Calculated properties

Compound; Case; Method; Remark; Quadrupole coupling C_Q of ⁶⁷Zn [MHz]
amorphous InGaZnO₄; "Zn atom (bonded to 5 O; 3.12 Å from the defect) at interstitial H (charge -1; as H on metal; nearest metals Zn at 1.8 Å, Ga at 1.8 Å, In at 2.1 Å, In at 2.7 Å and Zn at 3.1 Å)"; LAK on r2SCAN geometries; "such values missed their lab check; a learned potential made the glass; usually not the lowest form at this charge"; 11.6